{"compound": "TaKSeS", "space_group": "No. 186", "system": "(11-22) surface plane", "method": "r2SCAN+rVV10", "surface formation energy [J m-2]": 0.92}